DFT results

We ran PET-OMAD-S (machine-learned potential) on AuIn in Pm-3m, #221 and found that its total energy with respect to the Cm structure is 12.28 meV/atom.